Calculated properties

Ge2RhSiSr (I4mm, no. 107) / SevenNet-0 (machine-learned potential) / B0: 90 GPa
CoMo2Pt (Pmm2, no. 25) / PET-OMat-S (machine-learned potential) / B0: 235 GPa
Hf3CN2 (P-3m1) / PBEsol (remark: doubtful: two programs disagree under PBEsol) / B0: 270 GPa
calcium thioaluminate (CaAl2S4) (I422, no. 97) / PBEsol / B0: 44 GPa
AlMo2Ti (F-43m, no. 216) / PBEsol / B0: 196 GPa
Al6AsP5 (P-4m2, no. 115) / PBEsol / B0: 84 GPa
Ag2SrY (P4/mmm, no. 123) / PBEsol / B0: 48 GPa
FePb3SeTe3 (R3m) / SevenNet-l3i5 (machine-learned potential) (remark: not the ground state) / B0: 36 GPa
Ge2HfNi2Pd (P4mm, no. 99) / PET-OMat-S (machine-learned potential) / B0: 152 GPa
CuRhScZr (F-43m, no. 216) / PET-OMAD-S (machine-learned potential) / B0: 130 GPa
Ag2LiAsTe4 (I-4) / PET-OMAD-S (machine-learned potential) / B0: 35 GPa
CoFe2Ni2Pt (P4mm, no. 99) / PET-OMat-S (machine-learned potential) / B0: 175 GPa
Al2NiRh (Fm-3m, no. 225) / PBEsol / B0: 189 GPa
B8P5Sb3 (Pm, no. 6) / PET-OMAD-S (machine-learned potential) / B0: 137 GPa
Ag2BrCl3Na2 (P4/mmm, no. 123) / vdW-DF-cx / B0: 39 GPa
In2TiZn (P4/mmm, no. 123) / PET-OMat-S (machine-learned potential) / B0: 79 GPa